According to PBEsol+DMFT, the NbCrTe5(010) surface (space group P21/m, No. 11) (slab thickness = 7.6 Å) has a largest lasting moment of a d shell in the paramagnet of 3.304 μB and a largest instantaneous moment of a d shell of 3.538 μB.
According to r2SCAN+D3(BJ), an atomically thin sheet of Mg2VBr6 (space group C2/m, No. 12) (2L) (remark: doubtful: differences from other cells or methods may come from unequal k-meshes, smearings or other settings) has a mean electron effective mass of 1.90 electron masses.
At the r2SCAN+rVV10 level, a neutral potassium vacancy defect (VK) (12-fold site) in Ruddlesden-Popper K3Cu2F7 (24-atom cell, chemical potentials of the pure elements) shows a formation energy of 4.74 eV.
According to PET-OMAD-S (machine-learned potential), BaZn2AsSb (space group P4/nmm, No. 129) has a lowest optical phonon at the zone centre (negative if imaginary) of 56.45 cm⁻¹.
According to hybrid DFT (HSE06), BaNiSiGe (space group Pm, No. 6) has a density of states within about 0.4 eV of the Fermi level of 0.430 states/eV per atom and an energy of mixing from BaNiGe2 and BaNiSi2 in the Cmcm structure of 5.549 meV/atom.
According to hybrid DFT (HSE06), the Al2GeS(110) surface (space group I-42d, No. 122) (slab thickness = 7.9 Å) has a calculated band gap of 1.30 eV.
According to PET-OMat-S (machine-learned potential), TaNi2Si2 (space group Fmmm, No. 69) has a volume of 12.9 Å³ per atom.
According to optB88-vdW, a neutral W vacancy (site 1 of 2) in TaW2SnS8 (space group P3m1) (36-atom cell) has a density of states within about 0.4 eV of the Fermi level of 0.259 states/eV per atom.